BaSr2Ti3O9 in P-3m1, -1% biaxial strain in the (11-20) plane by rigid-ion Morse (force field) → total energy per atom referenced to zero strain 2.762 meV per atom, half-trace of the in-plane stress tensor (compression negative) -3.641 GPa
ZrTi<sub>3</sub>Nb<sub>2</sub>N<sub>6</sub> in No. 123, +3% axial strain in the [100] direction by PET-MAD-S 1.6 (machine-learned potential) → total energy per atom referenced to zero strain 7.683 meV per atom, tension-positive uniaxial stress 7.752 GPa
rock-salt TiN in Fm-3m, +2% uniaxial strain along [001] by PET-OMat-S (machine-learned potential) → total energy per atom referenced to zero strain 4.967 meV per atom, tension-positive uniaxial stress 8.040 GPa
Mo<sub>2</sub>SeTe<sub>3</sub> in No. 156, (0001) plane strained biaxially by -2.25%, remaining dimensions unchanged by PET-OMAD-S+D3(BJ) (machine-learned potential) → total energy per atom referenced to zero strain 14.69 meV per atom, half-trace of the in-plane stress tensor (compression negative) -5.071 GPa
ZrTi<sub>4</sub>N<sub>5</sub> in No. 87, -1.2% axial strain in the [100] direction by GFN1-xTB (tight binding) → total energy per atom referenced to zero strain 1.197 meV per atom, tension-positive uniaxial stress -3.779 GPa
W<sub>3</sub>MoO<sub>12</sub> in No. 8, +2.4% axial strain in the [100] direction by PBEsol → total energy per atom referenced to zero strain 4.213 meV per atom, tension-positive uniaxial stress 2.408 GPa
Sn4Ge9Si3 in P3m1, +1.5% uniaxial strain along [0001] by PET-OMAD-S (machine-learned potential) → total energy per atom referenced to zero strain 1.839 meV per atom, tension-positive uniaxial stress 1.563 GPa
Ba2SrTi3O9 in P4mm, +2.4% biaxial strain in the (001) plane by PET-OMAD-S (machine-learned potential) → total energy per atom referenced to zero strain 12.94 meV per atom, half-trace of the in-plane stress tensor (compression negative) 6.769 GPa